At the HISS level, carbon substituting for oxygen together with added fluorine near the amorphous Al2O3/amorphous InGaZnO4 interface (6.3 Å into the amorphous InGaZnO4 from interface 2) (remark: one site in one model; includes a wider rearrangement of the stack; a lower state of another sort isn't counted; an unsure charge correction; its depth differs with its charge; not checked against measurements) shows an E_reaction (passivation, F2 reservoir) at E_F = E_midgap of amorphous InGaZnO4, negative for exothermic of -1.65 eV and an energy of reaction for passivation from HF with 1/2 H2 given off, Fermi energy at midgap of amorphous InGaZnO4 (negative = exothermic) of 1.39 eV.
At the r2SCAN meta-GGA level, a Si DB (N_3 back-bonds) with added F near the Si3N4/GaN(1-100) interface (5.0 Å into the amorphous Si3N4 from interface 2) (remark: one site in one model; the site was built around H, so may be tight; a lower structure may be missing; not checked against measurements) shows a passivation reaction energy E_r (products minus reactants) using F2 molecules as the reference, with the Fermi level halfway between the GaN band edges of -3.79 eV and an energy of passivation by HF with release of 1/2 H2 (exothermic if negative), Fermi level at mid-gap of GaN of -0.97 eV.
According to HISS, V_O with added F near the a-La2O3/a-SiO2 interface (0.3 Å into the amorphous SiO2 from interface 1) (remark: one site in one model; not checked against measurements) has an E_reaction (passivation, F2 reservoir) at E_F = E_midgap of amorphous La2O3, negative for exothermic of -6.04 eV and an energy of reaction for passivation from HF with 1/2 H2 given off, Fermi energy at midgap of amorphous La2O3 (negative = exothermic) of -3.00 eV.